First-principles data

Q: What does rev-vdW-DF2 give for a Zn-for-Mn substitution (Zn_Mn) in MnFe2Al [Fm-3m, no. 225] (sublattice concentration 1/8) (remark: not the ground state)?
A: The N(E) within ~0.4 eV of EF is 1.560 states/eV per atom, the near-EF spin polarization is 3.16 %, the net spin magnetisation per cell is 38.08 μB and the largest on-site spin moment is 2.269 μB.

Q: What does HSEsol give for an Ag-for-Zn substitution (Ag_Zn) (site 1 of 3) in Ca2PdZn4Si3 [P-4m2, no. 115] (sublattice concentration 1/12)?
A: The N(E) within ~0.4 eV of EF is 0.269 states/eV per atom.

Q: What does r2SCAN-L give for Ir4SeO7 [P1, no. 1] (long dopant–dopant distance)?
A: The N(E) within ~0.4 eV of EF is 0.521 states/eV per atom.

Q: What does HSE06 give for Mo3IrPtAl3 [R3]?
A: The N(E) within ~0.4 eV of EF is 0.606 states/eV per atom.

Task: estimate the HSE06 result for TaNi3 [R-3m, no. 166].
Answer: N(E) within ~0.4 eV of EF 0.283 states/eV per atom

Q: What does rVV10 give for neutral antisite S on the Hf sublattice (S_Hf) in Hf2Zr2NbS10 [P-3m1, no. 164] (simulation box of 45 atoms)?
A: The N(E) within ~0.4 eV of EF is 0.221 states/eV per atom.

Task: estimate the AM05 result for cubic perovskite BaMoO3 [Pm-3m].
Answer: N(E) within ~0.4 eV of EF 0.403 states/eV per atom

Q: What does LDA give for a neutral Ga interstitial in Ti3GaC [Cmmm] (30-atom cell) (remark: doubtful: the average over energy may be far from the value at the Fermi level itself, and can even change the other way)?
A: The N(E) within ~0.4 eV of EF is 0.670 states/eV per atom.